Computed values

Task: estimate the LDA result for Cu2TeI6 in R-3 (remark: without LO-TO splitting).
Answer: highest-frequency Γ mode without LO–TO splitting 201 1/cm

Task: estimate the rVV10 result for SiH3I in #31 (at 1.5 GPa) (remark: without LO-TO splitting).
Answer: highest-frequency Γ mode without LO–TO splitting 2209 1/cm

Task: estimate the r²SCAN result for SrLa2S2F4 in #139 (+1% biaxial strain in the (001) plane, other dimensions held) (remark: without LO-TO splitting).
Answer: highest-frequency Γ mode without LO–TO splitting 371 1/cm

Q: What does PET-OMat-S (machine-learned potential) give for Ir3Ru in #221 (remark: without LO-TO splitting)?
A: The highest-frequency Γ mode without LO–TO splitting is 172 1/cm.

Task: estimate the HSE06 result for MnRuPdAl in #216 (remark: not the ground state; without LO-TO splitting).
Answer: highest-frequency Γ mode without LO–TO splitting 283 1/cm

Task: estimate the r²SCAN result for AgIrS2 in #160 (remark: without LO-TO splitting).
Answer: highest-frequency Γ mode without LO–TO splitting 342 1/cm

Q: What does GGA-PBEsol give for CaGe in Cmcm (remark: without LO-TO splitting)?
A: The highest-frequency Γ mode without LO–TO splitting is 222 1/cm.

Task: estimate the optB88-vdW result for YSeI in Pmmn (-2% biaxial strain in the (001) plane) (remark: without LO-TO splitting).
Answer: highest-frequency Γ mode without LO–TO splitting 221 1/cm

Q: What does MACE-MPA-0 (machine-learned potential) give for Cd2Zn3Te5 in #119 (+3.6% shear strain between [100] and [001]) (remark: without LO-TO splitting)?
A: The highest-frequency Γ mode without LO–TO splitting is 178 1/cm.

Q: What does r²SCAN give for Cs2KNaOI2 in Immm (-1.2% biaxial strain in the (001) plane) (remark: without LO-TO splitting)?
A: The highest-frequency Γ mode without LO–TO splitting is 268 1/cm.

Q: What does HSE06+D3 give for BaAs2O4 in #166 (remark: without LO-TO splitting)?
A: The highest-frequency Γ mode without LO–TO splitting is 866 1/cm.

Q: What does r²SCAN give for La2Pd2O5 in #84 (remark: without LO-TO splitting)?
A: The highest-frequency Γ mode without LO–TO splitting is 564 1/cm.

Q: What does PET-OMAD-S (machine-learned potential) give for Mo2IrCuAl2 in #22 (remark: without LO-TO splitting)?
A: The highest-frequency Γ mode without LO–TO splitting is 383 1/cm.

Task: estimate the GGA-PBEsol result for Ba2Tl2O5 in #46 (remark: without LO-TO splitting).
Answer: highest-frequency Γ mode without LO–TO splitting 554 1/cm

Task: estimate the GGA-PBEsol result for AgCd2GaTe4 in I-42m (remark: without LO-TO splitting).
Answer: highest-frequency Γ mode without LO–TO splitting 194 1/cm

Q: What does GGA-PBEsol give for TaZr4Zn3 in #123 (remark: without LO-TO splitting)?
A: The highest-frequency Γ mode without LO–TO splitting is 194 1/cm.

Task: estimate the SevenNet-l3i5 (machine-learned potential) result for ZnWN2 in P63/mmc (remark: without LO-TO splitting).
Answer: highest-frequency Γ mode without LO–TO splitting 676 1/cm

Task: estimate the GGA-PBEsol result for Zn6TiO8 in #225 (remark: without LO-TO splitting).
Answer: highest-frequency Γ mode without LO–TO splitting 608 1/cm

Q: What does N12 give for W2Co in #140 (remark: without LO-TO splitting)?
A: The highest-frequency Γ mode without LO–TO splitting is 333 1/cm.

Task: estimate the r²SCAN result for PdPbF6 in R-3 (+2% biaxial strain in the (0001) plane, other dimensions held) (remark: without LO-TO splitting).
Answer: highest-frequency Γ mode without LO–TO splitting 552 1/cm

Task: estimate the GGA-PBEsol result for Tl2CdPbBr6 in R3 (on the lattice of Tl2SrPbBr6) (remark: without LO-TO splitting).
Answer: highest-frequency Γ mode without LO–TO splitting 141 1/cm

Q: What does PET-MAD-S 1.6 (machine-learned potential) give for In2Ga2Sb3As in #156 (-3% biaxial strain in the (0001) plane) (remark: without LO-TO splitting)?
A: The highest-frequency Γ mode without LO–TO splitting is 228 1/cm.

Task: estimate the HSE06 result for Al5AsSb4 in #160 (+3% uniaxial strain along [1-100], other dimensions held) (remark: without LO-TO splitting).
Answer: highest-frequency Γ mode without LO–TO splitting 355 1/cm

Task: estimate the GGA-PBEsol result for Zr2Co2NiPd in C2/m (remark: without LO-TO splitting).
Answer: highest-frequency Γ mode without LO–TO splitting 328 1/cm

Q: What does MACE-MPA-0 (machine-learned potential) give for Ru2RhNiAl4 in #25 (remark: without LO-TO splitting)?
A: The highest-frequency Γ mode without LO–TO splitting is 366 1/cm.

Q: What does GGA-PBEsol give for LuSi2NbO8 in #82 (remark: without LO-TO splitting)?
A: The highest-frequency Γ mode without LO–TO splitting is 861 1/cm.

Q: What does rev-vdW-DF2 give for HgPt3Al8 in #221 (remark: without LO-TO splitting)?
A: The highest-frequency Γ mode without LO–TO splitting is 325 1/cm.

Task: estimate the PET-OMat-S (machine-learned potential) result for Co3Ga2Al in P4/mmm (remark: without LO-TO splitting).
Answer: highest-frequency Γ mode without LO–TO splitting 348 1/cm

Task: estimate the GGA-PBEsol result for AgInSTe in #24 (remark: without LO-TO splitting).
Answer: highest-frequency Γ mode without LO–TO splitting 282 1/cm

Q: What does BEEF-vdW give for CsAgH3 in #139 (remark: without LO-TO splitting)?
A: The highest-frequency Γ mode without LO–TO splitting is 1700 1/cm.

Task: estimate the PET-OMat-S (machine-learned potential) result for pyrite-type ZnO2 (+1% biaxial strain in the (001) plane) (remark: without LO-TO splitting).
Answer: highest-frequency Γ mode without LO–TO splitting 842 1/cm

Task: estimate the LDA result for LiNaMoO4 in #82 (remark: without LO-TO splitting).
Answer: highest-frequency Γ mode without LO–TO splitting 909 1/cm